Calculated properties

## radium oxide (space group F-43m)
HSE06 hybrid DFT results
bulk modulus: 48 GPa

## KTl3I4 (space group Cmmm)
DFT-LDA results
bulk modulus: 21 GPa

## LaRuSn (space group P4/nmm)
HSE06 hybrid DFT results
bulk modulus: 72 GPa

## Na2TlAsO4 (space group I-42m)
SevenNet-l3i5 (machine-learned potential) results
bulk modulus: 42 GPa

## RbMgCuTe2 (space group I-4m2)
AM05 results
bulk modulus: 22 GPa

## palladium monogermanide (space group Cmcm)
DFT (PBEsol) results
bulk modulus: 143 GPa

## Ba4SrCdN2Bi2 (space group Cmmm)
SevenNet-0 (machine-learned potential) results
bulk modulus: 40 GPa

## MgLaZn2In (space group F222), F222 site ordering
MACE-MPA-0 (machine-learned potential) results
bulk modulus: 58 GPa